[PBEsol, harmonic] CsBi2CuS4 [#63], element: Cu: root-mean-square displacement of Cu along one axis at 298 K by PBEsol = 0.133 Å